Simulation summary

Ba2Sr3Ag4 (P21/c); r2SCAN; ⟨q_Bader⟩(Ba) 1.09 e; ⟨q_Bader⟩(Sr) 1.22 e; ⟨q_Bader⟩(Ag) -1.46 e
Pd2GaAs (P21/c); r2SCAN; ⟨q_Bader⟩(Pd) -0.31 e; ⟨q_Bader⟩(Ga) 0.59 e; ⟨q_Bader⟩(As) 0.02 e
Ti3RhGa2 (P4/mmm); r2SCAN; ⟨q_Bader⟩(Ti) 1.14 e; ⟨q_Bader⟩(Rh) -1.44 e; ⟨q_Bader⟩(Ga) -0.99 e
Ga3O3N (Pm); r2SCAN; ⟨q_Bader⟩(Ga) 1.88 e; ⟨q_Bader⟩(O) -1.33 e; ⟨q_Bader⟩(N) -1.66 e
Li4Cr3Sn5O16 (Cm); r²SCAN+U; ⟨q_Bader⟩(Li) 0.90 e; ⟨q_Bader⟩(Cr) 1.82 e; ⟨q_Bader⟩(Sn) 2.46 e; ⟨q_Bader⟩(O) -1.33 e
Li3Cd2IrO6 (C2/m); r2SCAN; ⟨q_Bader⟩(Li) 0.91 e; ⟨q_Bader⟩(Cd) 1.24 e; ⟨q_Bader⟩(Ir) 1.97 e; ⟨q_Bader⟩(O) -1.20 e
Ba3WO5Br2 (Cmcm); r2SCAN; ⟨q_Bader⟩(Ba) 1.60 e; ⟨q_Bader⟩(W) 2.98 e; ⟨q_Bader⟩(O) -1.24 e; ⟨q_Bader⟩(Br) -0.79 e
Nd6Pd13Zn4 (Im-3m); r2SCAN; ⟨q_Bader⟩(Nd) 1.56 e; ⟨q_Bader⟩(Pd) -0.76 e; ⟨q_Bader⟩(Zn) 0.14 e